DFT results

r2SCAN+rVV10 predicts that rhombohedral ScI3 (scandium iodide) (R-3) has a calculated smallest direct bandgap minus fundamental bandgap of an isolated layer of 0.17 eV, a single-layer E_vac − E_VBM (E_vac − EF for a metal) of 6.52 eV, a vacuum level offset ΔE_vac between the two sides of an isolated layer of 0.00 eV, a calculated band gap increase from bulk to freestanding monolayer of 0.14 eV and an areal magnetization of an isolated monolayer of 0 μB per nm². r2SCAN predicts that Rh2Au6Ga3 (Immm) (no spin) has a formation energy per atom of -0.29 eV atom⁻¹. r2SCAN gives tetragonal K3RuO4 (potassium ruthenium oxide) (I-42m) a calculated density of 3.07 g/cm³, an energy above the convex hull of competing phases of 71 meV atom⁻¹ and a cohesive energy of 3.94 eV atom⁻¹. r2SCAN+U predicts that monoclinic Fe2Na7O2Cl9 (C2/m) has a calculated direct band gap of 2.19 eV. r2SCAN+rVV10 gives orthorhombic Ti3RbO5N (Immm) a formation energy per atom of -2.92 eV atom⁻¹. PBE predicts that monoclinic Ta2WCo2B4 (tantalum tungsten cobalt boride) (C2/m) has a formation energy per atom of -0.57 eV atom⁻¹. PBE predicts that tetragonal MgCr2O7 (magnesium chromium oxide) (P42/m) has a magnetic moment of 0.00 μB/atom. r2SCAN gives trigonal PbCd2Se4 (lead cadmium selenide) (P-3m1) a calculated density of 5.74 g/cm³, an energy above the convex hull of competing phases of 195 meV atom⁻¹ and a cohesive energy of 2.59 eV atom⁻¹. r2SCAN+D4 gives monoclinic La2I2Br (C2/m) (remark: the crystal is unstable) a decomposition energy for loss of solid I of 2.15 eV per I atom. r2SCAN gives orthorhombic Li2MgTiO4 (lithium magnesium titanium oxide) (Pmn21) a calculated density of 2.82 g/cm³ and a cohesive energy of 5.46 eV atom⁻¹. r2SCAN gives tetragonal intermetallic RbSrBi (P4/nmm) a calculated band gap of 1.12 eV. HSE06 gives rhombohedral BaAc2Th2O8 (barium actinium thorium oxide) (R-3m) a calculated band gap of 4.37 eV. r2SCAN gives tetragonal NaLiBe2As2 (sodium lithium beryllium arsenide) (P4/nmm) a cell volume per atom of 15.8 Å³/atom. r2SCAN predicts that rhombohedral CaB2C (R-3m) has a cell volume per atom of 11.8 Å³/atom. r2SCAN+rVV10 predicts that RbBi2CuSe3S (Cmcm) has a formation energy per atom of -0.61 eV atom⁻¹. r2SCAN+rVV10 gives RbY2AsS2 (P-3m1) a cell volume per atom of 26.2 Å³/atom.